r2SCAN+rVV10 run on Hg23Se3 (P3m1) finished: formation energy from the elements = 0.00 eV atom⁻¹
r2SCAN+rVV10 run on NaCl-type cesium bromide finished: formation energy from the elements = -2.02 eV atom⁻¹; vs expt.: CsBr (Pm-3m): formation enthalpy -2.05 eV/atom (298 K)
r2SCAN+rVV10 run on ScSbS3 (P21/m) finished: formation energy from the elements = -1.22 eV atom⁻¹
r²SCAN run on AcPd3Be2 (P6/mmm) finished: formation energy from the elements = -0.67 eV atom⁻¹
r2SCAN+rVV10 run on Ga3Si4S3 (P3m1) finished: formation energy from the elements = -0.43 eV atom⁻¹
r²SCAN run on CeTi14Sn4TcO40 (P1) finished: formation energy from the elements = -2.92 eV atom⁻¹
r2SCAN+rVV10 run on Na2Sr5Ca4Sn3O4 (Cmmm) finished: formation energy from the elements = -1.73 eV atom⁻¹
r²SCAN run on BaCuN (C2/c) finished: formation energy from the elements = -0.49 eV atom⁻¹
r2SCAN+rVV10 run on Bi2Ge2S5 (P-3m1) finished: formation energy from the elements = -0.30 eV atom⁻¹
r²SCAN run on BaPtBi (P-6m2) finished: formation energy from the elements = -0.89 eV atom⁻¹
r²SCAN run on CaYNiGa2Si (I-4m2) finished: formation energy from the elements = -0.69 eV atom⁻¹
r²SCAN run on dimolybdenum boride (P63/mmc) finished: formation energy from the elements = 0.19 eV atom⁻¹; vs expt.: Mo2B (I4/mcm): formation enthalpy -25.5 kcal/mol (298 K)
r2SCAN+rVV10 run on Nb3Se8Br4 (Ccce) finished: formation energy from the elements = -0.77 eV atom⁻¹
r²SCAN run on Cr4C3N (P-6m2) finished: formation energy from the elements = -0.11 eV atom⁻¹
r2SCAN+rVV10 run on ordered Na0.5Li0.5ZnGaSi3S3 (C2/m) finished: formation energy from the elements = -0.69 eV atom⁻¹
r²SCAN run on Mn2FeRh3PdIn (Pmn21) finished: formation energy from the elements = -0.42 eV atom⁻¹
HSEsol run on Ba2Bi2O5 (Pbam) finished: formation energy from the elements = -1.95 eV atom⁻¹
r²SCAN run on L12 vanadium trialuminide finished: formation energy from the elements = -0.21 eV atom⁻¹; vs expt.: VAl3 (I4/mmm): formation enthalpy -0.282 eV/atom (298 K)
r²SCAN run on CsTa28Nb16Bi8 (P4/mmm) finished: formation energy from the elements = -0.03 eV atom⁻¹
r²SCAN run on Ba2MoO3F4 (Cc) finished: formation energy from the elements = -3.37 eV atom⁻¹
rev-vdW-DF2 run on PbS3 (P-421m) finished: formation energy from the elements = -0.23 eV atom⁻¹
r²SCAN run on Hf4Ti2Os4Pd3 (I4/mmm) finished: formation energy from the elements = -0.72 eV atom⁻¹
r²SCAN run on Rh4Ga3Sn (P4/mmm) finished: formation energy from the elements = -0.61 eV atom⁻¹
r²SCAN run on Mn4NiSb4 (P63/mmc) finished: formation energy from the elements = -0.19 eV atom⁻¹